Computed values

With GGA-PBEsol, we obtain for a lead dopant on an arsenic site in tetragonal AgRaLiAs₂ in I-4m2, no. 119 (1 in 10) a mean density of states in a window of roughly ±0.4 eV centred on E_F of 0.235 states/eV per atom.
Calculations on the (001) surface of MnAu2Sn6 in Immm (14.3 Å film) with r²SCAN yield a theoretical band gap of 0.0 eV.
With BEEF-vdW, we obtain for a neutral vacancy on the germanium sublattice (site 9 of 9) in monoclinic ordered Sn₀.₃₇₅Ge₀.₅₆₂₅Si₀.₀₆₂₅ in Cm, no. 8 (32-atom cell, from the pure elements) (remark: doubtful: it includes the strain energy of another functional's geometry) an E_f of 0.8 eV.
With r²SCAN, we obtain for a palladium dopant on an indium site in delafossite InCuO₂ in R-3m, no. 166 (1 in 7) a theoretical width of the largest electronic gap close to E_F of 0.442 eV and a theoretical energy gap between occupied and unoccupied states of 0.000 eV.
Calculations on a neutral strontium-on-gold antisite defect in tetragonal AuPt₃Sr₂As₄ in P-4m2, no. 115 (40-atom cell, from the pure elements) with optB86b-vdW (remark: doubtful: it includes the strain energy of another functional's geometry) yield an E_f of -0.3 eV.
Calculations on triclinic Rb₈SiGeO₈ in P1, no. 1 with r²SCAN (remark: doubtful) yield a hole effective mass (harmonic mean over directions) of 6.351 m₀.
Calculations on a monoclinic Al₄La₃Ge₂(010) slab in C2/m, no. 12 (4.3 Å film) with rev-vdW-DF2 yield a WF of 3.2 eV.
With HSE, we obtain for orthorhombic MoV in Pmmn, no. 59 a mean density of states in a window of roughly ±0.4 eV centred on E_F of 0.641 states/eV per atom.